Simulation summary

| crystal | space group | theory | density of states within about 0.2 eV of the Fermi level [states/eV per atom] |
|---|---|---|---|
| InNbCN | No. 187 | vdW-DF3-opt2 | 0.611 |